Computed values

CsMg₄Bi₃ (space group P4/mmm)
functional: LDA
average electron effective mass: 0.06 m₀